DFT results

HSEsol predicts that tetragonal Ca3Al2O5F2 (#139) has a formation energy from the elements of -3.41 eV/atom.

r2SCAN meta-GGA gives hexagonal NdPt3Be2 (#191) (remark: 4f moments left out) a net magnetization of 0.00 μB/atom.

r2SCAN meta-GGA predicts that a hexagonal ScNi4Si(11-24) slab (#194) (no spin) has an electron work function of 4.33 eV.

r2SCAN meta-GGA gives a hexagonal Hf5Zr4N10(0001) slab (#194) an electron work function of 5.79 eV.

HSE06+D3 gives chalcopyrite ZnSiAs2 (I-42d) a net magnetization of 0.00 μB/atom.

Experimentally, VF2 (P42/mnm) has a density of 3.96 g/cm³ (293 K). r2SCAN+U+rVV10 predicts that trigonal VF2 (#164) has a crystal density of 4.04 g/cc and a ΔE vs. competing phases of 104 meV/atom.

r2SCAN meta-GGA gives tetragonal BeV2O6 (#142) a net magnetization of 0.00 μB/atom.

r2SCAN meta-GGA predicts that tetragonal WAl (#129) has a net magnetization of 0.00 μB/atom.

As measured, HfTiO4 (orthorhombic, Pbcn) has an optical gap of 3.42 eV (film, as deposited, indirect allowed transition, XPS Hf:Ti 0.48:0.52, optical absorption). HSE06 hybrid DFT predicts that HfTiO4 (Pca21) has a calculated band gap Eg of 4.64 eV.

r2SCAN meta-GGA predicts that AgCu3O4 (P-6m2) has a calculated band gap Eg of 0.10 eV.

r2SCAN meta-GGA gives rhombohedral Rh (#160) a formation energy from the elements of 0.09 eV/atom.

r2SCAN meta-GGA gives orthorhombic SrCoAl4 (#63) a shear modulus of 52 GPa and a Young's modulus of 125 GPa.